When AlMe2(OiPr) adsorbed on fluorinated rutile SnO2(110), with 4.7 terminal F and 4.7 bridging F per nm² (coverage 0.78 per nm², reacted: split into AlC3H7O (on F and O) and C2H6 (unbound), 2 Al-C bonds opened and 1 C-C bond formed) is calculated with r²SCAN+rVV10 (remark: not checked against measurements; electrons probably enter the slab's conduction band, so it's sensitive to the cell and method; depends on the slab's thickness; counts from the monomer, though the vapour can be largely dimers; other products may be lower), the reactive adsorption energy from the gas (negative if exothermic) is -3.91 eV.